Simulation summary

| Formula | Functional | Remark | Result |
|---|---|---|---|
| hexagonal ZnO(0001)A with a monoclinic XeF4(100) overlayer | r²SCAN+rVV10 | - | separation work 1.65 J m⁻²; shortest nearest-neighbor distance across the interface 1.91 Å; interface dipole barrier 1.24 eV |
| P-6m2 TaN(10-11) on P-421m BaSe3(100), fit 3 | r²SCAN+rVV10 with HSE06 band edges | this method failed a lab check: a barrier's change between two metals on one substrate | electron Schottky barrier 1.54 eV; hole Schottky barrier 0.317 eV |
| cubic CsPbBr3(100) with a B1 KF(100) overlayer | r²SCAN+rVV10 | - | separation work 0.309 J m⁻²; shortest nearest-neighbor distance across the interface 2.54 Å; interface dipole barrier -1.13 eV |
| tetragonal Ca2ZnN2(110)/hexagonal GaN(10-10) | r²SCAN+rVV10 with HSE06 band edges | - | Ev(film) - Ev(substrate) 0.130 eV; Ec(film) - Ec(substrate) -1.47 eV |
| InAs/Zn0.5Cd0.5Se0.25Te0.75 heterojunction on InAs(110) | HSE06 with spin–orbit coupling | - | Ev(first layer) - Ev(second layer) 0.149 eV; calculated band gap Eg of the first layer 0.300 eV; calculated band gap Eg of the second layer 1.43 eV |
| tetragonal BaWO4(101) with a monoclinic InNbO4(010) overlayer | r²SCAN+rVV10 | - | separation work 0.720 J m⁻²; shortest nearest-neighbor distance across the interface 2.21 Å; interface dipole barrier 1.82 eV |
| Fe(110) in contact with MoC(10−11) (tungsten carbide type) | r²SCAN+rVV10 | - | ideal work of separation (W_sep) 4.33 J m⁻²; adhesion energy Wad (capped at twice the metal's surface energy) 4.33 J m⁻²; contact angle θ 58.3 °; interlayer distance at the interface 2.02 Å |
| NaNb0.5Sb0.5O3/KTa0.5Nb0.5O3 heterojunction on SrTiO3(001) | a dielectric-dependent hybrid with spin–orbit coupling | - | Ev(first layer) - Ev(second layer) -0.375 eV; calculated band gap Eg of the first layer 4.69 eV; calculated band gap Eg of the second layer 3.38 eV |
| orthorhombic Ag3PS4(010)/tetragonal CuGaSe2(101) | r²SCAN+rVV10 with HSE06 band edges | - | Ev(film) - Ev(substrate) -0.517 eV; Ec(film) - Ec(substrate) 0.415 eV |
| Hf2La2O7 pyrochlore | r2SCAN | - | atomic volume 14.2 A^3/atom |
| rhombohedral CdCl2(0001)/hexagonal ZnO(0001)A | r²SCAN+rVV10 with HSE06 band edges | - | Ev(film) - Ev(substrate) -1.80 eV; Ec(film) - Ec(substrate) 0.538 eV |
| Fm-3m Mg2Si(111) on Fd-3m C(111), fit 2 | r²SCAN+rVV10 | - | shortest nearest-neighbor distance across the interface 2.06 Å |